* monoclinic Co4Pt5Cu [Cm]: PET-OMat-S (machine-learned potential) Hill-averaged shear modulus G_H 65.21 GPa, isotropic Young's modulus in the Voigt–Reuss–Hill (VRH) scheme 176.6 GPa, ω_max(Γ) of the simulation cell 262.3 cm⁻¹, polycrystalline Poisson's ratio ν (Hill average) 0.354, polycrystalline longitudinal sound velocity 4.312 km s⁻¹, polycrystalline transverse sound velocity 2.049 km s⁻¹
* Ta2W2Mo [R-3m]: EAM (force field) Hill-averaged shear modulus G_H 109.7 GPa, isotropic Young's modulus in the Voigt–Reuss–Hill (VRH) scheme 287.0 GPa, stiffness matrix element C11 402.4 GPa, stiffness matrix element C12 179.3 GPa, stiffness matrix element C13 169.1 GPa, stiffness matrix element C33 406.1 GPa
* KZrO3 [C2/m]: r2SCAN Hill-averaged shear modulus G_H 44.90 GPa, isotropic Young's modulus in the Voigt–Reuss–Hill (VRH) scheme 118.2 GPa, polycrystalline Poisson's ratio ν (Hill average) 0.316, polycrystalline longitudinal sound velocity 6.396 km s⁻¹, polycrystalline transverse sound velocity 3.314 km s⁻¹, Debye temperature from elastic constants 453.1 K
* orthorhombic HfTaPt2Si2 [Pmn2_1]: PET-OMAD-S (machine-learned potential) Hill-averaged shear modulus G_H 85.92 GPa, isotropic Young's modulus in the Voigt–Reuss–Hill (VRH) scheme 226.4 GPa, ω_max(Γ) of the simulation cell 400.1 cm⁻¹, energy of mixing ΔE_mix (reference states: HfPtSi and TaPtSi, both in space group Pnma) -0.270 meV per atom, polycrystalline Poisson's ratio ν (Hill average) 0.317, polycrystalline longitudinal sound velocity 4.693 km s⁻¹
* LaScO3 [R3c]: AM05 Hill-averaged shear modulus G_H 79.31 GPa, isotropic Young's modulus in the Voigt–Reuss–Hill (VRH) scheme 199.1 GPa, polycrystalline Poisson's ratio ν (Hill average) 0.255, polycrystalline longitudinal sound velocity 6.420 km s⁻¹, polycrystalline transverse sound velocity 3.679 km s⁻¹, Debye temperature from elastic constants 515.6 K
* cubic Hf3SnO8 [P-43m]: r2SCAN Hill-averaged shear modulus G_H 47.87 GPa, isotropic Young's modulus in the Voigt–Reuss–Hill (VRH) scheme 134.9 GPa, stiffness matrix element C44 33.20 GPa, polycrystalline Poisson's ratio ν (Hill average) 0.408, polycrystalline longitudinal sound velocity 5.592 km s⁻¹, Debye temperature from elastic constants 334.3 K
* monoclinic Hf6C3O2 [C2/m]: MACE-MPA-0 (machine-learned potential) Hill-averaged shear modulus G_H 108.4 GPa, isotropic Young's modulus in the Voigt–Reuss–Hill (VRH) scheme 276.6 GPa, ω_max(Γ) of the simulation cell 505.2 cm⁻¹, polycrystalline Poisson's ratio ν (Hill average) 0.276, polycrystalline longitudinal sound velocity 5.184 km s⁻¹, polycrystalline transverse sound velocity 2.884 km s⁻¹
* monoclinic Ga2AlB2P5 [Cm]: PET-OMAD-S+D3(BJ) (machine-learned potential) Hill-averaged shear modulus G_H 66.46 GPa, isotropic Young's modulus in the Voigt–Reuss–Hill (VRH) scheme 165.8 GPa, polycrystalline Poisson's ratio ν (Hill average) 0.247, empirically estimated Vickers hardness 10.04 GPa, polycrystalline longitudinal sound velocity 7.421 km s⁻¹, polycrystalline transverse sound velocity 4.300 km s⁻¹
* hexagonal LaYO3 (lanthanum yttriate) [P-6m2]: PBEsol Hill-averaged shear modulus G_H 37.43 GPa, isotropic Young's modulus in the Voigt–Reuss–Hill (VRH) scheme 100.5 GPa, stiffness matrix element C11 137.9 GPa, stiffness matrix element C12 90.12 GPa, stiffness matrix element C13 52.97 GPa, stiffness matrix element C33 326.7 GPa
* monoclinic La3YO6 [Cm]: PBEsol Hill-averaged shear modulus G_H 31.58 GPa, isotropic Young's modulus in the Voigt–Reuss–Hill (VRH) scheme 87.35 GPa, energy of mixing ΔE_mix (reference states: La2O3 and Y2O3, both in space group P-3m1) 17.16 meV per atom, polycrystalline Poisson's ratio ν (Hill average) 0.383, polycrystalline longitudinal sound velocity 5.053 km s⁻¹, polycrystalline transverse sound velocity 2.199 km s⁻¹
* triclinic Hf5Nb4C6 [P1]: PET-OMAD-S (machine-learned potential) Hill-averaged shear modulus G_H 95.84 GPa, isotropic Young's modulus in the Voigt–Reuss–Hill (VRH) scheme 244.0 GPa, ω_max(Γ) of the simulation cell 632.2 cm⁻¹, energy of mixing ΔE_mix (reference states: Hf3C2 and Nb3C2, both in space group R-3m) -13.52 meV per atom, polycrystalline Poisson's ratio ν (Hill average) 0.273, polycrystalline longitudinal sound velocity 5.329 km s⁻¹
* Zr3Ti2O5 [C2/m]: MACE-MPA-0 (machine-learned potential) Hill-averaged shear modulus G_H 57.34 GPa, isotropic Young's modulus in the Voigt–Reuss–Hill (VRH) scheme 152.9 GPa, ω_max(Γ) of the simulation cell 425.6 cm⁻¹, energy of mixing ΔE_mix (reference states: TiO and ZrO, both in space group C2/m) 15.62 meV per atom, polycrystalline Poisson's ratio ν (Hill average) 0.334, polycrystalline longitudinal sound velocity 6.282 km s⁻¹
* Ru3Rh2Co7 [P3m1]: r2SCAN (remark: doubtful) Hill-averaged shear modulus G_H 118.0 GPa, isotropic Young's modulus in the Voigt–Reuss–Hill (VRH) scheme 304.9 GPa, stiffness matrix element C11 421.0 GPa, stiffness matrix element C12 174.3 GPa, stiffness matrix element C13 144.1 GPa, stiffness matrix element C33 429.9 GPa
* Ba2MgAu6Al [R-3m]: PET-OMat-S (machine-learned potential) Hill-averaged shear modulus G_H 12.83 GPa, isotropic Young's modulus in the Voigt–Reuss–Hill (VRH) scheme 35.62 GPa, stiffness matrix element C11 82.74 GPa, stiffness matrix element C12 45.28 GPa, stiffness matrix element C13 39.57 GPa, stiffness matrix element C33 67.18 GPa
* TaMoNiAl [F-43m]: PET-OMat-S (machine-learned potential) Hill-averaged shear modulus G_H 69.64 GPa, isotropic Young's modulus in the Voigt–Reuss–Hill (VRH) scheme 185.5 GPa, stiffness matrix element C11 253.3 GPa, stiffness matrix element C12 149.2 GPa, stiffness matrix element C44 84.65 GPa, polycrystalline Poisson's ratio ν (Hill average) 0.332
* CsRbTe3 [Cmc21]: PBEsol Hill-averaged shear modulus G_H 9.15 GPa, isotropic Young's modulus in the Voigt–Reuss–Hill (VRH) scheme 23.00 GPa, polycrystalline Poisson's ratio ν (Hill average) 0.257, polycrystalline longitudinal sound velocity 2.393 km s⁻¹, polycrystalline transverse sound velocity 1.368 km s⁻¹
* monoclinic In2Ga2BNP4 [Cm]: PET-MAD-S 1.6 (machine-learned potential) Hill-averaged shear modulus G_H 49.89 GPa, isotropic Young's modulus in the Voigt–Reuss–Hill (VRH) scheme 126.4 GPa, ω_max(Γ) of the simulation cell 835.9 cm⁻¹, energy of mixing ΔE_mix (reference states: Ga4BNP4 and In4BNP4, both in space group Cm) 38.77 meV per atom, polycrystalline Poisson's ratio ν (Hill average) 0.267, polycrystalline longitudinal sound velocity 5.766 km s⁻¹
* monoclinic BaSrCa4O6 [C2/m]: rigid-ion Morse (force field) Hill-averaged shear modulus G_H 52.24 GPa, isotropic Young's modulus in the Voigt–Reuss–Hill (VRH) scheme 132.8 GPa, ω_max(Γ) of the simulation cell 540.9 cm⁻¹, energy of mixing ΔE_mix (reference states: SrCa2O3 and BaCa2O3, both in space group P-3m1) 6.007 meV per atom, polycrystalline Poisson's ratio ν (Hill average) 0.272, polycrystalline longitudinal sound velocity 6.153 km s⁻¹
* hexagonal Zr5AgSn3 [P6_3/mcm]: PET-MAD-S 1.6 (machine-learned potential) Hill-averaged shear modulus G_H 55.63 GPa, isotropic Young's modulus in the Voigt–Reuss–Hill (VRH) scheme 140.6 GPa, stiffness matrix element C11 193.0 GPa, stiffness matrix element C12 71.91 GPa, stiffness matrix element C13 48.79 GPa, stiffness matrix element C33 171.1 GPa
* orthorhombic MgRh2In [Cmcm]: SevenNet-0 (machine-learned potential) Hill-averaged shear modulus G_H 45.11 GPa, isotropic Young's modulus in the Voigt–Reuss–Hill (VRH) scheme 122.4 GPa, ω_max(Γ) of the simulation cell 271.1 cm⁻¹, polycrystalline Poisson's ratio ν (Hill average) 0.357, polycrystalline longitudinal sound velocity 4.785 km s⁻¹, polycrystalline transverse sound velocity 2.258 km s⁻¹
* tetragonal Ta2Ir2AlSb [I-42d]: PET-MAD-S 1.6 (machine-learned potential) Hill-averaged shear modulus G_H 73.88 GPa, isotropic Young's modulus in the Voigt–Reuss–Hill (VRH) scheme 194.1 GPa, stiffness matrix element C11 259.0 GPa, stiffness matrix element C12 133.5 GPa, stiffness matrix element C13 128.2 GPa, stiffness matrix element C33 263.2 GPa
* monoclinic Ba3SrPt4Te4 [C2/m]: r2SCAN Hill-averaged shear modulus G_H 27.07 GPa, isotropic Young's modulus in the Voigt–Reuss–Hill (VRH) scheme 71.10 GPa, energy of mixing ΔE_mix (reference states: BaPtTe and SrPtTe, both in space group P63/mmc) 4.679 meV per atom, polycrystalline Poisson's ratio ν (Hill average) 0.313, polycrystalline longitudinal sound velocity 3.387 km s⁻¹, polycrystalline transverse sound velocity 1.767 km s⁻¹
* V6FeIr [Pm-3]: PET-OMat-S (machine-learned potential) Hill-averaged shear modulus G_H 101.9 GPa, isotropic Young's modulus in the Voigt–Reuss–Hill (VRH) scheme 264.9 GPa, stiffness matrix element C11 400.5 GPa, stiffness matrix element C12 130.6 GPa, stiffness matrix element C44 84.34 GPa, polycrystalline Poisson's ratio ν (Hill average) 0.300
* monoclinic Ag2HgSnS3Te [Cm]: PET-OMAD-S+D3(BJ) (machine-learned potential) Hill-averaged shear modulus G_H 12.45 GPa, isotropic Young's modulus in the Voigt–Reuss–Hill (VRH) scheme 33.97 GPa, polycrystalline Poisson's ratio ν (Hill average) 0.364, polycrystalline longitudinal sound velocity 3.009 km s⁻¹, polycrystalline transverse sound velocity 1.393 km s⁻¹, Debye temperature from elastic constants 160.7 K
* trigonal Hg2Zn2SeTe3 [P3m1]: PBEsol Hill-averaged shear modulus G_H 17.49 GPa, isotropic Young's modulus in the Voigt–Reuss–Hill (VRH) scheme 46.71 GPa, stiffness matrix element C11 70.11 GPa, stiffness matrix element C12 37.48 GPa, stiffness matrix element C13 30.38 GPa, stiffness matrix element C33 89.40 GPa
* monoclinic Bi4STeSe4 [Cm]: GFN1-xTB (tight binding) Hill-averaged shear modulus G_H 20.11 GPa, isotropic Young's modulus in the Voigt–Reuss–Hill (VRH) scheme 53.79 GPa, ω_max(Γ) of the simulation cell 258.9 cm⁻¹, energy of mixing ΔE_mix (reference states: Bi4STe5 and Bi4SSe5, both in space group Cm) -4.616 meV per atom, polycrystalline Poisson's ratio ν (Hill average) 0.337
* monoclinic Zr3TiCo2Ge2 [Pm]: PET-OMat-S (machine-learned potential) Hill-averaged shear modulus G_H 60.20 GPa, isotropic Young's modulus in the Voigt–Reuss–Hill (VRH) scheme 157.1 GPa, ω_max(Γ) of the simulation cell 254.9 cm⁻¹, polycrystalline Poisson's ratio ν (Hill average) 0.304, polycrystalline longitudinal sound velocity 5.499 km s⁻¹, polycrystalline transverse sound velocity 2.916 km s⁻¹
* Sc2Ni3Si [P63/mmc]: PET-OMat-S (machine-learned potential) Hill-averaged shear modulus G_H 78.45 GPa, isotropic Young's modulus in the Voigt–Reuss–Hill (VRH) scheme 198.4 GPa, stiffness matrix element C11 265.9 GPa, stiffness matrix element C12 70.04 GPa, stiffness matrix element C13 78.12 GPa, stiffness matrix element C33 278.9 GPa
* monoclinic BaNiPtP3 [P2_1/c]: PET-OMat-S (machine-learned potential) Hill-averaged shear modulus G_H 34.62 GPa, isotropic Young's modulus in the Voigt–Reuss–Hill (VRH) scheme 90.68 GPa, ω_max(Γ) of the simulation cell 459.0 cm⁻¹, energy of mixing ΔE_mix (reference states: BaPt2P3 and BaNi2P3, both in space group P21/c) 26.76 meV per atom, polycrystalline Poisson's ratio ν (Hill average) 0.310, polycrystalline longitudinal sound velocity 4.519 km s⁻¹
* CaMgSb [I4/mmm]: PET-OMat-S (machine-learned potential) Hill-averaged shear modulus G_H 28.59 GPa, isotropic Young's modulus in the Voigt–Reuss–Hill (VRH) scheme 69.90 GPa, stiffness matrix element C11 77.47 GPa, stiffness matrix element C12 35.59 GPa, stiffness matrix element C13 16.06 GPa, stiffness matrix element C33 87.97 GPa
* RuCo2Ni2Si10 [I4/mmm]: MACE-MPA-0 (machine-learned potential) Hill-averaged shear modulus G_H 50.45 GPa, isotropic Young's modulus in the Voigt–Reuss–Hill (VRH) scheme 138.6 GPa, stiffness matrix element C11 251.2 GPa, stiffness matrix element C12 117.8 GPa, stiffness matrix element C13 168.8 GPa, stiffness matrix element C33 230.9 GPa
* monoclinic HfSnPtS2Se4 [Cm]: MACE-MPA-0+D3(BJ) (machine-learned potential) Hill-averaged shear modulus G_H 20.68 GPa, isotropic Young's modulus in the Voigt–Reuss–Hill (VRH) scheme 52.82 GPa, ω_max(Γ) of the simulation cell 306.9 cm⁻¹, energy of mixing ΔE_mix (reference states: Sn2PtS2Se4 and Hf2PtS2Se4, both in space group Cm) 3.067 meV per atom, polycrystalline Poisson's ratio ν (Hill average) 0.277